DFT results

According to r2SCAN, orthorhombic Nb2InF11 (space group Ibam, no. 72) has an electron band mass of 4.20 m_0. According to r2SCAN, tetragonal LaVO4 (space group I41/amd) has an electron band mass of 1.30 m_0.